[MACE-MPA-0 (machine-learned potential)] FeCoO4, nanosheet, biaxially strained in plane by +1%: strain-induced change in total energy = 1.700 meV atom⁻¹, average in-plane stress (tensile positive) = 1.095 N/m